Simulation summary

Crystal; Case; Theory; Remark; Bare-surface work function Φ0 [eV]
adsorbate-free Al(111) surface; ordered monolayer of the amine C10H6F17N (R-NH2 → RNH2*, R = 1H,1H,2H,2H-perfluorodecyl), coverage 2.42 molecules nm⁻², 1 per surface cell; r2SCAN+rVV10 on rev-vdW-DF2 geometries; not checked against measurements; 4.16